bare Co(0001), C atom (bonded to 4 C) of intact adsorbed tBuCOOH, coverage 1.19 per nm² / RPBE ΔSCF on r2SCAN+rVV10 geometries (remark: its lab check passed, but had no case like this; the hole is probably overscreened in this small cell; a charge-transfer final state, so the main line may lie higher) / core-level C 1s binding energy (from the Fermi level, calibrated to one measured line) 286.14 eV
β-Si3N4(0001) with 6.0 F and 6.0 NH per nm², C atom (bonded to 3 H and C; 1.6 Å above the adsorbate-free surface's top heavy atom) of intact adsorbed AlEt3, coverage 0.67 per nm² / r2SCAN ΔSCF on r2SCAN+rVV10 geometries (remark: its lab check passed, but had no case like this; at best metastable, as a reacted form is lower) / core-level C 1s binding energy (from the vacuum level of the adsorbate-free surface, calibrated to one measured line) 289.37 eV
hydroxyl-covered monoclinic HfO2(-111) with OH densities of 2.3 nm⁻² (terminal) and 2.3 nm⁻² (bridging), C atom (in C6H14O2Ti; bonded to H, O and 2 C; C-O 1.42 Å, C-C 1.52 Å) of the adsorbed product of the step O-H* + O-Ti(OiPr)3* → (O)2Ti(OiPr)2* + iPrOH (earlier: Ti(OiPr)4 binds at O-H and loses OiPr as iPrOH), coverage 0.76 per nm² / r2SCAN ΔSCF on r2SCAN+rVV10 geometries (remark: its lab check passed, but had no case like this; the product may have lower forms) / core-level C 1s binding energy (from the vacuum level of the adsorbate-free surface, calibrated to one measured line) 291.65 eV
α-cristobalite SiO2(101) with 2.4 OSiMe3 and 2.4 OH per nm², C atom (in a molecule with no bond to the surface; bonded to H, C and N; 0.2 Å above the adsorbate-free surface's top heavy atom) of intact adsorbed imidazole, coverage 0.61 per nm² / r2SCAN ΔSCF on r2SCAN+rVV10 geometries (remark: its lab check passed, but had no case like this; one of several forms of this termination) / core-level C 1s binding energy (from the vacuum level of the adsorbate-free surface, calibrated to one measured line) 290.40 eV
hydroxylated wurtzite ZnO(10-10) with 3.0 terminal OH, 3.0 bridging OH and 3.0 H2O per nm², C atom (in C2H6In; bonded to 3 H and In; one of 2 alike) of the adsorbed product of the step O-H* + InMe3 → O-InMe2* + CH4, coverage 0.75 per nm² / HSE06 ΔSCF on r2SCAN+rVV10 geometries (remark: its lab check passed, but had no case like this; the product may have lower forms) / core-level C 1s binding energy (from the vacuum level of the adsorbate-free surface, calibrated to one measured line) 288.77 eV
clean amorphous Al2O3 surface, C atom (in CH3; bonded to 3 H, and to Al of the surface) of reacted SiMe3(NMe2) (split into C4H12NSi (on Al and O) and CH3 (on Al)), coverage 0.90 per nm² / HSE06 ΔSCF on r2SCAN+rVV10 geometries (remark: its lab check passed, but had no case like this; one small patch, and a learned potential made the glass; other products may be lower) / core-level C 1s binding energy (from the vacuum level of the adsorbate-free surface, calibrated to one measured line) 289.05 eV
uncovered (110) face of molybdenum, C atom (bonded to 3 H and N; C-N 1.45 Å) of intact adsorbed Mo(NMe2)4, coverage 0.89 per nm² / PBEsol ΔSCF on r2SCAN+rVV10 geometries (remark: its lab check passed, but had no case like this; partly dissociated, with a bond stretched by over 18%; the hole is probably overscreened in this small cell; a charge-transfer final state, so the main line may lie higher) / core-level C 1s binding energy (from the Fermi level, calibrated to one measured line) 286.32 eV
hydroxylated hexagonal La2O3(0001), with 10.0 OH per nm², C atom (in C6H17N2OZr; bonded to 3 H and N; one of 2 alike) of the adsorbed product of the step O-Zr(NEtMe)3* + H2O → O-Zr(NEtMe)2(OH)* + HNEtMe (earlier: Zr(NEtMe)4 binds at O-H and loses NEtMe as HNEtMe), coverage 0.83 per nm² / HSE06 ΔSCF on r2SCAN+rVV10 geometries (remark: its lab check passed, but had no case like this; one of several forms of this termination; the surface is metastable, as it has a lower form; the product may have lower forms; a little less sure, as it converged slowly) / core-level C 1s binding energy (from the vacuum level of the adsorbate-free surface, calibrated to one measured line) 289.28 eV
bare (101) surface of anatase TiO2, C atom (in C8H24N4Ta; bonded to 3 H and N; C-N 1.47 Å; one of 6 alike) of the adsorbed product of the step Ta(NMe2)5 → Ta(NMe2)4* + NMe2*, coverage 0.86 per nm² / r2SCAN ΔSCF on r2SCAN+rVV10 geometries (remark: its lab check passed, but had no case like this; the product may have lower forms) / core-level C 1s binding energy (from the vacuum level of the adsorbate-free surface, calibrated to one measured line) 290.75 eV
0.25 ML O(hcp)/Ru(0001)-(2×2), C atom (bonded to 2 H, N and C; one of 2 alike) of intact adsorbed HNEt2, coverage 0.99 per nm² / r2SCAN ΔSCF on r2SCAN+rVV10 geometries (remark: its lab check passed, but had no case like this) / core-level C 1s binding energy (from the Fermi level, calibrated to one measured line) 285.42 eV